Zn4SnSb [P4/mmm]
functional: MACE-MPA-0 (machine-learned potential)
Hill shear modulus: 10.99 GPa
E_Hill: 30.85 GPa
elastic constant C11: 66.59 GPa
elastic constant C12: 57.37 GPa
elastic constant C13: 42.30 GPa
elastic constant C33: 67.97 GPa

Ag2HgCl2Br2 [C2]
functional: MACE-MPA-0 (machine-learned potential)
Hill shear modulus: 3.62 GPa
E_Hill: 9.51 GPa
isotropic Poisson ratio (VRH): 0.313
vL (polycrystal): 1.694 km/s
polycrystalline transverse sound velocity: 0.884 km/s
θD from elastic constants: 91.69 K

Pb6CdTe7 [I4/mmm]
functional: GFN1-xTB (tight binding)
Hill shear modulus: 35.63 GPa
E_Hill: 93.68 GPa
elastic constant C11: 142.5 GPa
elastic constant C12: 118.1 GPa
elastic constant C13: 11.30 GPa
elastic constant C33: 196.6 GPa

ScZrRuPt [F-43m]
functional: PET-OMat-S (machine-learned potential)
Hill shear modulus: 21.75 GPa
E_Hill: 62.32 GPa
elastic constant C11: 158.4 GPa
elastic constant C12: 151.9 GPa
elastic constant C44: 57.93 GPa
isotropic Poisson ratio (VRH): 0.433

Hg5Zn2Se7 [I-4m2]
functional: PET-OMat-S (machine-learned potential)
Hill shear modulus: 16.76 GPa
E_Hill: 44.66 GPa
elastic constant C11: 70.22 GPa
elastic constant C12: 22.61 GPa
elastic constant C13: 38.94 GPa
elastic constant C33: 58.25 GPa

Na2ZnSiS4 [I-4]
functional: DFT-PBEsol
Hill shear modulus: 9.22 GPa
E_Hill: 25.50 GPa
elastic constant C11: 77.38 GPa
elastic constant C12: 29.02 GPa
elastic constant C13: 33.32 GPa

Sc2Zr2Au [I4/mmm]
functional: MACE-MPA-0 (machine-learned potential)
Hill shear modulus: 31.29 GPa
E_Hill: 82.28 GPa
elastic constant C11: 123.0 GPa
elastic constant C12: 37.40 GPa
elastic constant C13: 63.63 GPa
elastic constant C33: 91.49 GPa

Ga4As3Bi [P-43m]
functional: DFT-PBEsol
Hill shear modulus: 34.90 GPa
E_Hill: 87.73 GPa
elastic constant C11: 93.23 GPa
elastic constant C12: 43.63 GPa
elastic constant C44: 43.87 GPa
isotropic Poisson ratio (VRH): 0.257

antiperovskite Sr3SnO [Pm-3m]
functional: PET-OMAD-S (machine-learned potential)
Hill shear modulus: 35.89 GPa
E_Hill: 86.16 GPa
elastic constant C11: 89.40 GPa
elastic constant C12: 27.18 GPa
elastic constant C44: 39.49 GPa
maximum zone-centre vibrational frequency of the computational cell: 243.5 cm-1

AlBN2 [Pmc2_1]
functional: DFT-r2SCAN
Hill shear modulus: 180.9 GPa
E_Hill: 445.1 GPa
isotropic Poisson ratio (VRH): 0.230
hardness (Vickers, empirical estimate): 27.32 GPa
vL (polycrystal): 12.33 km/s

TlSrSCl [R3m]
functional: PET-OMat-S (machine-learned potential)
Hill shear modulus: 8.07 GPa
E_Hill: 20.45 GPa
elastic constant C11: 41.36 GPa
elastic constant C12: 12.66 GPa
elastic constant C13: 7.50 GPa
elastic constant C33: 14.04 GPa

BaHgPH [P4/nmm]
functional: PET-MAD-S 1.6 (machine-learned potential)
Hill shear modulus: 19.28 GPa
E_Hill: 49.16 GPa
elastic constant C11: 80.30 GPa
elastic constant C12: 29.91 GPa
elastic constant C13: 28.51 GPa
elastic constant C33: 32.61 GPa